Computed values

Task: estimate the LAK on r2SCAN geometries result for a Zn atom (bonded to 4 O; 3.33 Å from the defect) at an O vacancy holding one H (charge -1; as H on metal; the missing O was bonded to 1 Ga and 2 Zn; nearest metals Ga at 1.7 Å, Zn at 1.9 Å, Zn at 2.1 Å, Ga at 3.2 Å and Ga at 3.6 Å) in amorphous InGaZnO4 (remark: such values missed their lab check; a learned potential made the glass; it may ionize in a larger cell; metals trap two of the electrons, and in HSE06 such forms are almost never as stable as charge +1).
Answer: nuclear quadrupole coupling constant C_Q of ⁶⁷Zn 31.7 MHz